Simulation summary

Task: estimate the r²SCAN+U result for Y2VO5 (C2/c) (remark: the magnetic order is undecided).
Answer: magnetic moment per atom 0.12 μB per atom

Q: What does r2SCAN give for RbBa2SiO4F (I4/mcm)?
A: The magnetic moment per atom is 0.00 μB per atom.

Q: What does optB86b-vdW give for HgAs2 (P63/mmc)?
A: The magnetic moment per atom is 0.00 μB per atom.

Task: estimate the r²SCAN+U result for CsK2Na3Mo6O12 (P-3m1).
Answer: magnetic moment per atom 0.00 μB per atom

Task: estimate the r2SCAN result for Rb2HfTaON3 (Pbca).
Answer: magnetic moment per atom 0.00 μB per atom

Q: What does r²SCAN+rVV10 give for BaHCl (P4/nmm)?
A: The magnetic moment per atom is 0.00 μB per atom.

Task: estimate the r2SCAN result for KTlTa2O6 (Fm-3m).
Answer: magnetic moment per atom 0.00 μB per atom

Q: What does r2SCAN give for Mg3Al13O2 (P4mm)?
A: The magnetic moment per atom is 0.00 μB per atom.

Q: What does r2SCAN give for tungstic oxide (R3m)?
A: The magnetic moment per atom is 0.00 μB per atom.

Q: What does HSEsol give for BaYSbS4 (Pnma)?
A: The magnetic moment per atom is 0.00 μB per atom.

Q: What does r²SCAN+U give for CuScO3 (Pnma)?
A: The magnetic moment per atom is 0.00 μB per atom.

Q: What does PBEsol give for Zr4C3 (C2/m)?
A: The magnetic moment per atom is 0.00 μB per atom.